With DFT (PBEsol), we obtain for the (001) surface plane of cerium antimonide (CeSb) [Fm-3m] (slab thickness = 9.4 Å) an average nearest-neighbor distance of 3.091 angstrom, a vertical distance between the film's topmost and bottommost nuclei of 6.422 angstrom and a shortest interatomic distance d_min of 3.047 angstrom.
Calculations on the (110) surface of Sc5GaTe4 [I4/m] (12.9 Å film) with r2SCAN meta-GGA yield an average nearest-neighbor distance of 2.769 angstrom, a vertical distance between the film's topmost and bottommost nuclei of 12.02 angstrom and a shortest interatomic distance d_min of 2.588 angstrom.